First-principles data

formula, space group, case, functional, remark, result
BaLa2HfO6, -, "(001) thin film, thickness t ≈ 9 Å (ordered-cell indices)", PBEsol, -, unit cell dimension a 5.852 Å; b 6.343 Å; nearest-neighbor distance averaged over all atoms 2.166 Å; geometric thickness (center to center of the outermost atoms) 7.967 Å
orthorhombic Ta3AlCN3, "Pmm2, no. 25", -, MACE-MPA-0 (machine-learned potential), -, maximum zone-centre vibrational frequency of the computational cell 550.1 cm^-1
tetragonal SrMgSe2, "P4/mmm, no. 123", -, PBEsol, doubtful, average high-frequency dielectric constant 6.822; direction-averaged n(0) 2.612
(11-20)-oriented hexagonal AlNb2 surface, "P6_3/mmc, no. 194", 4.6 Å thick film, PBEsol, -, D(E) averaged from about 0.2 eV below to about 0.2 eV above E_F 0.962 states/eV per atom
LiYCu4, F-43m, "Fe substituting for Cu, 1 in 16", vdW-DF, -, D(E) averaged from about 0.4 eV below to about 0.4 eV above E_F 0.572 states/eV per atom; DOS spin polarization near E_F -12.27 %; total magnetic moment per cell 2.029 Bohr magnetons; maximum local spin moment 2.193 Bohr magnetons
YPaO4, I41/amd, "(110) surface, 5.7 Å film", r2SCAN0, -, ionization potential (IP) 6.0 eV
(001)-oriented monoclinic W3Mo2 surface, "C2/m, no. 12", 5.0 Å thick film, PW91, -, work function φ 3.9 eV
Pb2Cd2Se3S, I4/mmm, -, PBE, doubtful: it includes the strain energy of another functional's geometry, formation energy -0.5 eV/atom
IrCuAl2, Pmmm, "Si substituting for Al, under -3% of biaxial strain in the (100) plane, 12.5% Si", PBE, -, D(E) averaged from about 0.4 eV below to about 0.4 eV above E_F 0.347 states/eV per atom
cubic Ga4P3N, "P-43m, no. 215", "neutral interstitial nitrogen (N_i), 32-atom host supercell", PBE, -, D(E) averaged from about 0.4 eV below to about 0.4 eV above E_F 0.100 states/eV per atom
(11-20)-oriented trigonal PtSeTe surface, "P3m1, no. 156", 7.8 Å thick film, r2SCAN, doubtful: it includes the strain energy of another functional's geometry, surface energy 0.9 J m⁻²
tetragonal IrCuAl4, "I422, no. 97", "cadmium on the aluminum site (Cd_Al), substitution level 1/16", PBEsol, -, D(E) averaged from about 0.4 eV below to about 0.4 eV above E_F 0.407 states/eV per atom
trigonal GaAlP2, "P3m1, no. 156", "selenium on the phosphorus site (Se_P) (next to 3 Al and 1 Ga), dopant: Se, 12.5%", PBEsol, -, unit cell dimension a 3.876 Å; c-axis length 6.359 Å; avg. dopant–NN distance (4 neighbors) 2.527 Å; ΔV_atom/V_atom 1.878 %
FeCoNi, Imm2, -, EAM (force field), without LO-TO splitting, ω_max(Γ) 265 cm^-1
wurtzite AlP, P63mc, "(11-20) surface, 3.9 Å film", r2SCAN, -, ionization potential (IP) 6.2 eV
(001)-oriented orthorhombic WMo2 surface, "Fmmm, no. 69", 6.7 Å thick film, LDA, -, D(E) averaged from about 0.2 eV below to about 0.2 eV above E_F 0.951 states/eV per atom